{"formula": "Co2Al3RuCu2", "sg": "I4mm", "xc": "r²SCAN", "remark": "doubtful: the cell and its end members may not have kept one structure", "energy of mixing from CoRu2Cu and CoAl2Cu in the P4/mmm structure [meV/atom]": -5.096}